Ca₂CoIn₈ (P4/mmm) | r²SCAN | density of states within about 0.4 eV of the Fermi energy: 0.437 states/eV per atom
CN₅NbTi₅ (P3m1), neutral point defect C_N (site 5 of 5), cell size N_atoms = 48 | r2SCAN-L | density of states within about 0.4 eV of the Fermi energy: 0.376 states/eV per atom
Pd₅SiTi (P4/mmm), neutral point defect Ti_Pd (12-fold site), cell size N_atoms = 28 | TASK | density of states within about 0.4 eV of the Fermi energy: 0.424 states/eV per atom
AgPd₁₂Y₃ (P4/mmm) | r²SCAN | density of states within about 0.4 eV of the Fermi energy: 0.621 states/eV per atom
hexagonal MoP, point defect Ru_Mo, substituted fraction x = 1/27 | HSE | density of states within about 0.4 eV of the Fermi energy: 0.296 states/eV per atom
Ni₅Si (Cmmm) | r²SCAN | density of states within about 0.4 eV of the Fermi energy: 0.801 states/eV per atom | near-E_F spin polarization: -45.36 % | maximum local spin moment: 0.445 μB
LaY2Ga6 (R-3m) | r²SCAN | density of states within about 0.4 eV of the Fermi energy: 0.401 states/eV per atom | G_VRH: 59.46 GPa | E_VRH: 142.5 GPa | ΔE_mix vs. P6/mmm LaGa₂ and P6/mmm YGa₂: 12.36 meV per atom | ν_H: 0.198 | longitudinal sound speed in the polycrystalline material: 5.048 km/s
IrRh₂W (Amm2) | r2SCAN+SOC | density of states within about 0.4 eV of the Fermi energy: 0.652 states/eV per atom
Al₄NiPtRh₂ (R3̄m) | r²SCAN | density of states within about 0.4 eV of the Fermi energy: 0.485 states/eV per atom
CuIrZn₆ (Pmm2), point defect Ni_Cu, substituted fraction x = 1/4 | HSE | density of states within about 0.4 eV of the Fermi energy: 0.236 states/eV per atom
Cu₂InSn (Pmc2₁) | r²SCAN | density of states within about 0.4 eV of the Fermi energy: 0.320 states/eV per atom
Mn₃TaV₂ (P4/mmm) | SG4 | density of states within about 0.4 eV of the Fermi energy: 0.504 states/eV per atom
Sn₅Te₇ (P3̄m1), point defect Sb_Sn (site 3 of 3), doped with 5% antimony | r2SCAN+rVV10 | density of states within about 0.4 eV of the Fermi energy: 0.491 states/eV per atom
orthorhombic LaTiO3 (Pnma), Cd substituting for La, 12.5% Cd | GGA-PBEsol | density of states within about 0.4 eV of the Fermi energy: 0.398 states/eV per atom
GaIn₆Sb₇ (C2/m), point defect Hg_In (site 1 of 3), substituted fraction x = 1/18 | BEEF-vdW | density of states within about 0.4 eV of the Fermi energy: 0.583 states/eV per atom
MoP₂ (Cmc2₁), point defect As_P (5-fold site), doped with 12.5% arsenic | SCAN+rVV10 | density of states within about 0.4 eV of the Fermi energy: 0.167 states/eV per atom
Ag₄AlAu₃Cu (Cm) | HSE | density of states within about 0.4 eV of the Fermi energy: 0.240 states/eV per atom | ΔE_mix vs. Cm Ag₄Au₄Al and Cm Cu₄Ag₄Al: -21.27 meV per atom
Ca2Zn3Ga4Sn (C222), Ni substituting for Zn (8-fold site), 1 in 9 | r²SCAN | density of states within about 0.4 eV of the Fermi energy: 0.264 states/eV per atom
CuPd₇ (Fm3̄m), point defect Zn_Cu, substituted fraction x = 1/4 | optB86b-vdW (remark: doubtful) | density of states within about 0.4 eV of the Fermi energy: 1.305 states/eV per atom
In3NAsSb (Imm2), P substituting for N, 1 in 5 | r²SCAN | density of states within about 0.4 eV of the Fermi energy: 0.159 states/eV per atom
Ni5Si3 (P63/mcm), V substituting for Ni (8-fold site), 1 in 20 | GGA-PBEsol | density of states within about 0.4 eV of the Fermi energy: 0.397 states/eV per atom
MnCo2Ga4 (P4/mmm), neutral B interstitial, 28-atom cell | GGA-PBEsol (remark: doubtful: it relaxed to a cell whose proportions differ from the given one's by over 8%) | density of states within about 0.4 eV of the Fermi energy: 0.595 states/eV per atom | near-E_F spin polarization: -8.59 % | total magnetic moment per cell: 2.334 μB | maximum local spin moment: 1.727 μB
CaGePPdRh (C2) | MS2 | density of states within about 0.4 eV of the Fermi energy: 0.565 states/eV per atom
Al₂AuZr (P4/mmm) | v2-sregTM | density of states within about 0.4 eV of the Fermi energy: 0.402 states/eV per atom